Calculated properties

magnesium zinc arsenide MgZn2As2 (P-3m1, no. 164)
functional: G0W0@r²SCAN (with r²SCAN's spin-orbit coupling added)
theoretical direct bandgap Eg,dir (G0W0 with SOC): 1.61 eV
lowest direct bandgap relative to the fundamental bandgap (one-shot GW with spin-orbit interaction): 0.82 eV

mercury beryllium telluride HgBe4Te5 (I-4m2, no. 119), (100) face
functional: r²SCAN+rVV10
surface energy: 0.46 J/m²

KSiB5 (P4mm, no. 99)
functional: r²SCAN+rVV10
ρ: 2.32 g/cm^3
energy relative to competing phases: -18 meV/atom
energy of cohesion: 5.41 eV/atom

alpha-dibasic strontium phosphate (P-1, no. 2)
functional: HSE06
theoretical energy band gap: 7.09 eV

europium gallium oxide Eu3GaO (I4/mcm, no. 140)
functional: r2SCAN
E(lowest non-FM order) − E(FM): -21 meV per magnetic atom

Zr5SrSbN3 (I-4m2, no. 119)
functional: r2SCAN
formation energy per atom: -1.43 eV/atom

scandium hafnium mercury boride Sc3Hf2Hg2B8 (P-3m1, no. 164)
functional: r2SCAN
G: 69 GPa
elastic modulus (E): 180 GPa

Co3CaAs8O16 (P-4b2, no. 117)
functional: r²SCAN+U
formation energy per atom: -1.45 eV/atom

CsNb3O6 (R-3)
functional: r²SCAN+rVV10
Debye velocity vD: 2.53 km/s
max. P-wave velocity VP over all directions: 7.76 km/s
speed of the slowest acoustic mode in its slowest direction: 1.36 km/s
Zac (polycrystalline): 26.1 MRayl
Cahill's glass limit of the phonon thermal conductivity at 300 K: 0.83 W/mK

K12BaY13BiS25 (P1)
functional: HSE06
theoretical energy band gap: 1.93 eV

In14MnGeTe8Se16 (Cm, no. 8)
functional: r²SCAN+rVV10
G: 12 GPa
elastic modulus (E): 29 GPa

yttrium scandium platinum carbide Y2ScPtC (Cmcm, no. 63)
functional: r2SCAN
ρ: 7.07 g/cm^3
energy relative to competing phases: 72 meV/atom
energy of cohesion: 5.90 eV/atom
DOS at the Fermi level: 0.68 per eV per atom

ThLa2KSb2Te2 (R-3m, no. 166)
functional: r²SCAN+rVV10
magnetic moment per atom: 0.00 μB per atom

lithium metaaluminate (Fd-3m, no. 227)
functional: r2SCAN
ρ: 3.46 g/cm^3
energy relative to competing phases: 9 meV/atom
energy of cohesion: 5.67 eV/atom
expt.: LiAlO2 (γ, P41212): density = 2.55 g/cm³

zirconium tin oxide Zr3Sn7O20 (P2/m, no. 10)
functional: HSE06
formation energy per atom: -2.24 eV/atom

aluminum boride AlB (R3m, no. 160)
functional: r²SCAN+rVV10
ρ: 2.83 g/cm^3
energy relative to competing phases: 100 meV/atom
energy of cohesion: 4.98 eV/atom
DOS at the Fermi level: 0.17 per eV per atom

TcIn31O31N (Cm, no. 8)
functional: r2SCAN
ρ: 5.95 g/cm^3
energy relative to competing phases: 44 meV/atom
energy of cohesion: 4.17 eV/atom

Th4Os3 (I-43d)
functional: r2SCAN
ρ: 14.36 g/cm^3
energy of cohesion: 7.18 eV/atom
DOS at the Fermi level: 0.21 per eV per atom

manganese silicon nitride (Pna21, no. 33)
functional: r2SCAN
bulk modulus: 193 GPa

TaNbC2 (P63/mmc)
functional: r2SCAN
ρ: 10.57 g/cm^3
energy of cohesion: 7.74 eV/atom
DOS at the Fermi level: 0.346 per eV per atom

PbCd7Cl12F6 (P312), (0001) surface
functional: HSE06, as a correction to r²SCAN+rVV10
ionization potential from the HSE06 hybrid functional: 8.96 eV
depth of the HSE06 conduction band edge below the vacuum level at the most stable surface: 5.82 eV

LaNaSi2Te2O12 (P312, no. 149)
functional: r²SCAN+rVV10
atomic volume: 12.0 Å^3/atom

tantalum gold carbide Ta5Au4C3 (P3m1, no. 156)
functional: r2SCAN
atomic volume: 14.8 Å^3/atom

Cs5As3O10 (P41212)
functional: r²SCAN+rVV10
energy relative to competing phases: -17 meV/atom

Al5Mg2Ba2LiN8(01-1) surface (P-1, no. 2)
functional: HSE06, as a correction to r²SCAN
ionization potential from the HSE06 hybrid functional: 2.98 eV
HSE06 electron affinity: -0.60 eV

cobalt manganese oxide Co2Mn4O11 (P-1, no. 2)
functional: r²SCAN+U
G: 138 GPa
elastic modulus (E): 342 GPa

hafnium mercury boride Hf2HgB3 (P-3m1, no. 164)
functional: r2SCAN
theoretical energy band gap: 0.00 eV

AsTe3 (R-3m, no. 166)
functional: r²SCAN+rVV10
bulk modulus: 62 GPa

SnHfSr3BaO7S(110) surface (C2/m, no. 12)
functional: r2SCAN
surface energy: 1.04 J/m²

lithium zinc aluminum arsenide LiZnAlAs2 (P-4m2, no. 115), (111) face
functional: r2SCAN
surface energy: 0.68 J/m²

chalcopyrite silver aluminum diselenide
functional: r2SCAN
ρ: 4.95 g/cm^3
energy relative to competing phases: -50 meV/atom
energy of cohesion: 3.62 eV/atom
expt.: density = 5.07 g/cm³ (chalcopyrite, X-ray)

Zn4TeSe3(11-20) surface (P3m1, no. 156)
functional: r²SCAN+rVV10
surface energy: 0.42 J/m²